{"compound": "Ge3S5Se", "space_group": "R3", "method": "rVV10", "min. optical phonon freq. at Γ (imag. as negative) [cm⁻¹]": 84.69}
{"compound": "CdSnSTe", "space_group": "Pmm2", "system": "using the CdHgSTe cell parameters", "method": "PET-OMAD-S (machine-learned potential)", "min. optical phonon freq. at Γ (imag. as negative) [cm⁻¹]": -48.98}
{"compound": "InGaSSe2", "space_group": "R3m", "method": "PBEsol+D3", "min. optical phonon freq. at Γ (imag. as negative) [cm⁻¹]": 33.59}
{"compound": "RbFeF6", "space_group": "R-3m", "method": "vdW-DF2", "min. optical phonon freq. at Γ (imag. as negative) [cm⁻¹]": 64.68}
{"compound": "Au3Cu2", "space_group": "Immm", "method": "SevenNet-0 (machine-learned potential)", "remark": "doubtful: it relaxed to a cell whose proportions differ from the given one's by over 8%", "min. optical phonon freq. at Γ (imag. as negative) [cm⁻¹]": 46.34}
{"compound": "IrIn6", "space_group": "P4/mmm", "system": "P = 4 GPa", "method": "r²SCAN", "min. optical phonon freq. at Γ (imag. as negative) [cm⁻¹]": 31.21}
{"compound": "VTi2SiC4", "space_group": "P3m1", "method": "PET-OMat-S (machine-learned potential)", "min. optical phonon freq. at Γ (imag. as negative) [cm⁻¹]": 97.88}
{"compound": "AlIn3GeO8", "space_group": "Cm", "system": "on the lattice of AlGa3GeO8", "method": "GGA-PBEsol", "min. optical phonon freq. at Γ (imag. as negative) [cm⁻¹]": 51.71, "orientationally averaged electronic relative permittivity ε_r,∞": 4.270, "long-wavelength refractive index n_∞ averaged over polarisation directions": 2.067}